DFT results

With ωB97M-V/SMD//B3LYP-D4 with no outer waters, we obtain for aqueous [Co(SO4)(OH)(H2O)4]⁻ (octahedral, quartet, ligand bound by 1 sulfuryl O; ligand, in any protonation state: sulfate) a Co IAO atomic charge of 1.39 e, a q_IAO(SO4 ligand) of -1.71 e, an average IAO charge per water ligand of 0.03 e, an IAO partial charge of the OH ligand of -0.79 e, a most positive H atomic charge (IAO) of 0.426 e and a Co atomic spin density of 2.77.
Calculations on the electron-impact fragmentation of SiHCl gas into the cation SiH⁺ and the atomic anion Cl⁻ with PBE0-D3(BJ)//ωB97X-D3(BJ) (remark: not checked against measurements) yield a thermodynamic threshold (T = 0 K) of 8.94 eV.
With LDA, we obtain for polar orthorhombic HfO2 (space group 29) with cation-site Mg at 3.12% and compensating O vacancies on 1.56% of the O sublattice ((111) film with ε_xx = ε_yy = -1% in the film plane, one Hf31MgO63 SQS supercell, all polar units switched together via the tetragonal phase) (remark: the same calculation in r2SCAN+rVV10 missed its lab check; real films switch at far lower fields) an intrinsic E_c from the steepest slope of the path (forward) of 15.5 MV/cm and an ideal coercive field from the steepest point of the switching energy profile, backward of 13.8 MV/cm.
Calculations on Sc-doped monoclinic Hf0.5Zr0.5O2 (P21/c) with Sc on 6.25% of cation sites and charge-compensating vacancies on 1.56% of O sites (fully relaxed Hf15Zr15Sc2O63 supercell, one special quasi-random structure) with r2SCAN+rVV10 yield a Bader charge of Sc (average) of 2.11 e, a Bader charge of Hf (average) of 2.72 e, a Bader charge of Zr (average) of 2.68 e and a Bader charge of O (average) of -1.35 e.
Calculations on the reaction O-H* + MoCp2H2 → O-MoH(C5H5)2* + H2 (MoCp2H2 = bis(cyclopentadienyl)dihydridomolybdenum) on methylated amorphous SiO2 (a model of SiOCH), with 2.8 Si-CH3 and 1.4 OH per nm² (1.45 nm² cell) with rev-vdW-DF2//r2SCAN+rVV10 (remark: not checked against measurements; one patch of a glass that a learned potential made; the slab may have a lower form) yield a reaction energy with the products still adsorbed, referenced to the separated reactants of -0.56 eV, a net reaction energy with reactants and products at infinite separation of -0.49 eV and a desorption energy of the gaseous by-product of 0.07 eV.
With r2SCAN+rVV10, we obtain for a regular Si-O bond near the interface of HfO2/SiO2 on Si0.75Ge0.25(001) strained to Si (0.5 Å into the amorphous SiO2 from interface 1, the upper (001) face of Si0.75Ge0.25 against SiO2, total charge 0, reaction: Si-O + H2 → Si-H + H-O) (remark: one path at one site in one model; may include a change elsewhere in the stack; the reactants have a lower arrangement; not checked against measurements) an E_a,fwd of 1.94 eV and an E_FS − E_IS of 1.09 eV.
With DD-r2SCAN, we obtain for a Mg_Si-V_N pair in β-silicon nitride (N site with Si coordination number 3 and average bond distance 1.73 Å, supercell moment 0 μB for charge +1, 1 μB for charge 0) (remark: one charge is never the lowest (negative U)) a generalised configuration coordinate offset ΔQ between the +1 and 0 charge states of 3.69 amu^½ Å and a largest atomic displacement between the +1 and 0 charge states of 0.52 Å.
Calculations on the removal of one surface atom as Cu(g) on F/Cu(110) with 16.7 F atoms nm⁻² adsorbed on the originally clean surface (surface unit cell of 0.72 nm²) with rev-vdW-DF2//r2SCAN+rVV10 (remark: not checked against measurements; a rebuilt layer, which a real surface needn't reach; an upper bound) yield a removal energy at the easiest site found, with any ligands taken from the surface of 3.79 eV.